First-principles data

orthorhombic K4BaI6 (space group Cmcm, orthorhombic)
functional: the study of doping limits (r²SCAN+rVV10, against HSE06's band edges)
n-type Fermi-level pinning position below the conduction band edge: 0.00 eV
lowest Fermi level attainable by p-type doping, referenced to the VBM: 0.75 eV
max(n-type doping limit below CBM, p-type doping limit above VBM): 0.75 eV